First-principles data

[r2SCAN+rVV10] Ba2Cu2Ga (R-3m): perceptual lightness L* = 75, a* = 0.00, color parameter b* = 3, C*ab = 3
[r²SCAN] Y3CF3 (R-3): density of states at the Fermi level = 0.46 per eV per atom
[r2SCAN with spin–orbit coupling] LiTlSrO3 (P2_1/m): hole-band spin splitting = 0.00 meV, α (VB spin splitting) = 0.00 eV Å, conduction-band spin splitting = 0.00 meV, conduction band spin splitting parameter αc = 0.00 eV Å
[r2SCAN+rVV10 shifted to the HSE06 gap] Cs3Dy3HfS8 (R-3m): refractive index in the long-wavelength limit = 2.20, ε∞ = 4.84, real part of the complex refractive index at 589 nm = 2.32, long-wavelength Δn = 0.102, birefringence (λ = 589 nm) = 0.136, threshold energy for direct absorption of 1 per micrometer = 3.39 eV
[r²SCAN] RhPd9Pt2 (P4/mmm): average Bader volume per Rh atom = 14.8 Å^3, average Bader volume per Pd atom = 14.5 Å^3, average Bader volume per Pt atom = 16.9 Å^3
[r²SCAN] Ca3Au (Pnma): shear modulus = 10.4 GPa, E = 27.7 GPa, Poisson ratio = 0.33, mass density = 4.00 g/cm^3, incompressibility K = 26.2 GPa, A^U = 1.5
[HSE] CrHCl4 (C2/c): calculated minimum direct energy gap = 4.12 eV
[r²SCAN] Ti3PN (Cmcm): volume = 13 Å³ per atom
[r2SCAN+rVV10] Ba2Sn2Sb2P (C2/m) (remark: metallic, and in good metals electrons carry most of the heat): ratio of bulk to shear moduli (K/G) = 2.31, compressional wave velocity = 3.20 km s⁻¹, transverse wave speed cT = 1.67 km s⁻¹, average sound velocity = 1.87 km s⁻¹, θD = 174 K, κL,min = 0.35 W/(m·K)
[r²SCAN] Gd5In3 (I4/mcm): smallest gadolinium–gadolinium separation d_min = 3.05 angstrom, smallest indium–indium separation d_min = 3.05 angstrom, dNN(Gd–In) = 3.21 angstrom
[r²SCAN] La2Ni4CuSb3 (P-4m2): Bader partial charge averaged over La sites = 1.54 e, Bader partial charge averaged over Ni sites = -0.40 e, Bader partial charge averaged over Cu sites = -0.17 e, Bader partial charge averaged over Sb sites = -0.44 e
[r²SCAN] Ta10Al6B (P-31m): volume = 16 Å³ per atom
[r²SCAN] Ca2Co2Ni15 (R-3m): Co 3d electron count per atom (filled states) = 7.7, normalized first moment of the occupied Co 3d projected density of states about EF = -2.98 eV, Ni 3d electron count per atom (filled states) = 8.9, normalized first moment of the occupied Ni 3d projected density of states about EF = -2.18 eV
[r²SCAN] CoPtNpO6 (P-31c), 237Np Mössbauer spectrum: chemical isomer shift of neptunium with respect to NpAl2 = -57 mm/s
[r²SCAN] SrCeAg2F8 (Pmmm): Ag 4d electron count per atom (filled states) = 9.9, centroid of the occupied Ag 4d PDOS (E_VBM = 0) = -0.70 eV, Ce 5d electron count per atom (filled states) = 1.1, centroid of the occupied Ce 5d PDOS (E_VBM = 0) = -5.19 eV, Ce 4f electron count per atom (filled states) = 0.8, centroid of the occupied Ce 4f PDOS (E_VBM = 0) = -3.33 eV
[r²SCAN] YAgSi (P-62m): λ_dip (reflectance) = 580 nm, R at the reflectance dip = 46 %